Simulation summary

## bare TiN(100) slab, reaction Mo(cht)(CO)3 → C10H7MoO3* + H* (by C-H scission, on the surface's metal atoms; Mo(cht)(CO)3 = tricarbonyl(cycloheptatriene)molybdenum) at a full inhibitor layer of acetylacetone (enol) (bound by Hacac → C5H7O2* + ½ H2; 3.4 per nm²), less one molecule per cell,, 1.78 nm² surface unit cell, gas-phase pressure of 10 Pa
transition-state theory on optB88-vdW//r2SCAN+rVV10 results
remark: not checked against measurements; an unconfirmed saddle; with estimated vibrations
log10 of the forward rate constant from the adsorbed state (s⁻¹) at 250 °C: -8.0

## Ru(0001) slab carrying a complete H adlayer in the fcc hollows, reaction Hf(MeCp)2Me(OMe) → Hf(MeCp)2(OMe)* + Me* (Hf(MeCp)2Me(OMe) = methoxo(methyl)bis(methylcyclopentadienyl)hafnium), 1.01 nm² surface unit cell, gas-phase pressure of 10 Pa
transition-state theory on rev-vdW-DF2//r2SCAN+rVV10 results
remark: this method missed its lab check on sticking probabilities; another reaction may be faster; crowded by its periodic images; from a constrained structure, not a true saddle; with estimated vibrations
log10 of the forward rate constant from the adsorbed state (s⁻¹) at 250 °C: 4.6

## (101)-oriented α-cristobalite SiO2 capped with 4.9 Cl atoms per nm² of surface, reaction RuCp2 → Ru(C5H5)* + C5H5* (opening one of the surface's Si-O bonds; RuCp2 = bis(cyclopentadienyl)ruthenium), 1.63 nm² surface unit cell, gas-phase pressure of 10 Pa
transition-state theory on optB88-vdW//r2SCAN+rVV10 results
remark: r2SCAN+rVV10 missed its lab check on sticking probabilities; other bonds change too; with estimated vibrations
log10 of the forward rate constant from the adsorbed state (s⁻¹) at 250 °C: -43.0

## bare W(110), reaction Mo(cht)(CO)3 → C10H7MoO3* + H* (by C-H scission; Mo(cht)(CO)3 = tricarbonyl(cycloheptatriene)molybdenum) at a full inhibitor layer of pyridine (bound by pyridine → C5H4N* + ½ H2; 4.7 per nm²), 1.48 nm² cell, gas at 10 Pa
transition-state theory on optB88-vdW//r2SCAN+rVV10 results
remark: not checked against measurements; the inhibitors move aside, over an unknown barrier; the reference layer relaxed to a lower form; with estimated vibrations
log10 of the forward rate constant from the adsorbed state (s⁻¹) at 250 °C: -16.5

## a-MoO3 surface (4.1 OH nm⁻²) representing the native oxide of molybdenum, reaction Ru(EtCp)2 → C14H17Ru* + H* (by C-H scission, and then H2O leaves to the gas; Ru(EtCp)2 = bis(ethylcyclopentadienyl)ruthenium) at a full inhibitor layer of butanethiol (bound by BuSH + OH* → C4H9S* + H2O; 4.1 per nm²), less one molecule per cell,, 1.46 nm² surface unit cell, gas-phase pressure of 10 Pa
transition-state theory on optB88-vdW//r2SCAN+rVV10 results
remark: not checked against measurements; one patch of a glass that a learned potential made; with estimated vibrations
log10 of the forward rate constant from the adsorbed state (s⁻¹) at 250 °C: -7.8

## H-capped silicon (100)-(2×1) surface, one H on each atom of the dimers, reaction MoOCl4 → MoOCl3* + Cl* (opening one of the surface's Si-Si bonds), 1.18 nm² surface unit cell, gas-phase pressure of 10 Pa
transition-state theory on rev-vdW-DF2//r2SCAN+rVV10 results
remark: this method missed its lab check on sticking probabilities; a higher saddle may lie on the way; a spin crossing wasn't calculated; an electron probably moves on adsorption; an unconfirmed saddle; from a constrained structure, not a true saddle; its electronic state is in doubt; the path was followed in a higher electronic state
log10 of the forward rate constant from the adsorbed state (s⁻¹) at 250 °C: 2.5

## amorphous HfO2 with 6.7×10¹⁴ OH/cm², reaction O-H* + Hf(NMe2)4 → O-Hf(NMe2)3* + HNMe2 (Hf(NMe2)4 = tetrakis(dimethylamido)hafnium) at a full inhibitor layer of (diethylamino)trimethylsilane (bound by SiMe3(NEt2) + H* → SiC3H9* + C4H11N; 2.5 per nm²), less one molecule per cell,, 1.19 nm² surface unit cell, gas-phase pressure of 10 Pa
transition-state theory on optB88-vdW//r2SCAN+rVV10 results
remark: not checked against measurements; from a constrained structure, not a true saddle; one patch of a glass that a learned potential made; the top may be a constrained point on the way into the layer; with estimated vibrations
log10 of the forward rate constant from the adsorbed state (s⁻¹) at 250 °C: 7.8
log10 of the reverse rate constant in s⁻¹ at 250 °C: 11.8

## OH-covered wurtzite CoO(0001) (5.7 bridging OH/nm²) as a model for the native oxide on Co, reaction Mo(C6H6)2 → C12H11Mo* + H* (by C-H scission), 1.40 nm² surface unit cell, gas-phase pressure of 10 Pa
transition-state theory on optB88-vdW//r2SCAN+rVV10 results
remark: r2SCAN+rVV10 missed its lab check on sticking probabilities; a lower path may exist; this method nearly closes the oxide's gap; with estimated vibrations
log10 of the forward rate constant from the adsorbed state (s⁻¹) at 250 °C: -1.8